RPBE on r2SCAN geometries gives one impact of a neutral 8 eV He atom on clean W(100) (incident along the normal, on a line that passes 0.35 Å from W 1.5 Å below the top and 1.87 Å from W 3.1 Å below the top, slab at 0 K, at the moment of the greatest force on the projectile) (remark: not checked against measurements; one trajectory, not a mean) a potential energy relative to the slab at rest and the projectile at infinity of 7.55 eV.